Simulation summary

Within r2SCAN meta-GGA, L11 NiCu [R-3m] is found to have an incompressibility of 194 GPa.

Within r2SCAN meta-GGA, tetragonal Cu4FePd5 [#123] is found to have an Im ε_inter at ħω = 0.5 eV of 45, an Im ε_inter at ħω = 0.75 eV of 42, an Im ε_inter at ħω = 1 eV of 43, an Im ε_inter at ħω = 1.25 eV of 39, an Im ε_inter at ħω = 1.5 eV of 32 and an Im ε_inter at ħω = 2 eV of 19.

Within r2SCAN+rVV10, monoclinic C12H15NO5S [#4] is found to have a ⟨q_Bader⟩(C) of 0.24 e, a ⟨q_Bader⟩(H) of 0.10 e, a ⟨q_Bader⟩(O) of -1.28 e, a ⟨q_Bader⟩(N) of -1.28 e and a ⟨q_Bader⟩(S) of 3.24 e.

cubic FeIrPuU [#216] was studied in r2SCAN meta-GGA, where its number of 5f electrons per plutonium atom in filled states equals 5.4, its occupied Pu 5f band center relative to the Fermi level equals -1.05 eV, its number of 3d electrons per iron atom in filled states equals 6.5, its occupied Fe 3d band center relative to the Fermi level equals -2.90 eV, its number of 5d electrons per iridium atom in filled states equals 7.6 and its occupied Ir 5d band center relative to the Fermi level equals -3.27 eV.

hexagonal Ga3Hf3V2 [#193] was studied in r2SCAN meta-GGA, where its average volume per atom equals 17.3 Å3/atom.

Within r2SCAN meta-GGA, SrZnP14 [Pnma] is found to have an electric field gradient (EFG) Vzz at strontium nuclei of 4.10 ×10²¹ V/m², a ηQ(Sr) of 0.53, an unsigned quadrupole coupling constant (QCC) of Sr of 30.2 MHz, a highest-frequency Sr NQR line of 4.92 MHz, an electric field gradient (EFG) Vzz at zinc nuclei of -2.83 ×10²¹ V/m² and a ηQ(Zn) of 0.01.

Within r2SCAN+U, Ra4Nb3VO12 [Im-3m] is found to have a calculated fundamental gap including spin–orbit effects of 0.00 eV.

triclinic BaCoO7P2 [#2] was studied in r2SCAN+U shifted to the HSE06 gap, where its energy at which direct absorption first reaches 1 per micrometre equals 5.30 eV, its calculated absorption onset relative to the band gap equals 0.33 eV, its energy at which direct absorption first reaches 10 per micrometre equals 6.49 eV, its coefficient of direct absorption for 589 nm light equals 0.00 per μm and its limiting efficiency of a 0.5-micrometre-thick solar cell based on the direct absorption spectrum equals 0.0 %.

monoclinic Ba2O6SrW [#12] was studied in r2SCAN meta-GGA, where its elastic tensor component C11 equals 195 GPa, its elastic tensor component C12 equals 62.0 GPa, its elastic tensor component C13 equals 85.3 GPa, its elastic tensor component C22 equals 179 GPa, its elastic tensor component C23 equals 94.1 GPa and its elastic tensor component C33 equals 173 GPa.

Within r2SCAN meta-GGA, rhombohedral Na4Np3S8Sc [#166] is found to have an in-plane electron effective mass m*ab of 0.42 m_e and an electron effective mass along [001] of 1.1 m_e.

Within r2SCAN meta-GGA, Ca3CrN3 [Cmcm] is found to have an a-axis hole effective mass of 3.3 m_e, a c-axis hole effective mass of 3.9 m_e and a b-axis hole mass mh,b of 40 m_e.

Within r2SCAN+rVV10 shifted to the HSE06 gap, tetragonal Br2Cs4O [#139] is found to have a n∞ of 1.67, a clamped-ion dielectric permittivity ε(∞) of 2.78, a refractive index at 589 nm of 1.70, a double refraction at long wavelengths of 0.053, a birefringence (λ = 589 nm) of 0.076 and an energy at which direct absorption first reaches 1 per micrometre of 3.56 eV.